BaInGeF (space group P4/nmm) by r2SCAN+rVV10 (remark: may be too low, without LO-TO splitting) -> highest phonon frequency 270 cm-1
MnSc2VO6 (space group P1) by r2SCAN+U -> highest phonon frequency 732 cm-1, highest longitudinal phonon frequency at gamma 732 cm-1, mean phonon frequency 361 cm-1, Debye temperature of the mean phonon frequency 692 K, widest phonon gap 0 cm-1, zero point energy 67.0 meV/atom
monoclinic ZrMo2O8 (space group C2/m, #12) by r2SCAN+rVV10 -> highest phonon frequency 1007 cm-1, mean phonon frequency 385 cm-1, Debye temperature of the mean phonon frequency 739 K, widest phonon gap 281 cm-1, zero point energy 71.6 meV/atom, isochoric specific heat at 298 K 0.494 J/(g K)
orthorhombic Ba2Mn2O5 (space group Imma, #74) by r2SCAN+U (remark: may be too low, without LO-TO splitting) -> highest phonon frequency 602 cm-1
rhombohedral Sc6NbO12 (space group R-3, #148) by r2SCAN meta-GGA (remark: may be too low, without LO-TO splitting) -> highest phonon frequency 757 cm-1
trigonal KCaBe2(BO3)2F (space group P-31c, #163) by r2SCAN meta-GGA -> highest phonon frequency 1402 cm-1, highest longitudinal phonon frequency at gamma 1402 cm-1, mean phonon frequency 534 cm-1, Debye temperature of the mean phonon frequency 1025 K, widest phonon gap 203 cm-1, zero point energy 99.3 meV/atom
monoclinic MnAs2S4 (space group C2/m, #12) by r2SCAN+rVV10 -> highest phonon frequency 377 cm-1, highest longitudinal phonon frequency at gamma 377 cm-1, mean phonon frequency 189 cm-1, Debye temperature of the mean phonon frequency 363 K, widest phonon gap 0 cm-1, zero point energy 35.2 meV/atom
Na2UF6 (space group Immm) by r2SCAN+U -> highest phonon frequency 514 cm-1, highest longitudinal phonon frequency at gamma 507 cm-1, mean phonon frequency 230 cm-1, Debye temperature of the mean phonon frequency 441 K, widest phonon gap 0 cm-1, zero point energy 42.8 meV/atom
monoclinic Ag2HgSiTeSe3 (space group Cm, #8) by r2SCAN+rVV10 (remark: may be too low, without LO-TO splitting) -> highest phonon frequency 429 cm-1
monoclinic CuAl5Se8 (space group C2, #5) by r2SCAN meta-GGA -> highest phonon frequency 426 cm-1, highest longitudinal phonon frequency at gamma 426 cm-1, mean phonon frequency 204 cm-1, Debye temperature of the mean phonon frequency 391 K, widest phonon gap 65 cm-1, zero point energy 37.9 meV/atom
cubic ZnCr2Se4 (space group Fd-3m, #227) by r2SCAN meta-GGA -> highest phonon frequency 300 cm-1, mean phonon frequency 179 cm-1, Debye temperature of the mean phonon frequency 343 K, widest phonon gap 6 cm-1, zero point energy 33.3 meV/atom, isochoric specific heat at 298 K 0.336 J/(g K)
monoclinic Na3TaF8 (space group C2/c, #15) by r2SCAN meta-GGA -> highest phonon frequency 614 cm-1, highest longitudinal phonon frequency at gamma 614 cm-1, mean phonon frequency 278 cm-1, Debye temperature of the mean phonon frequency 534 K, widest phonon gap 30 cm-1, zero point energy 51.8 meV/atom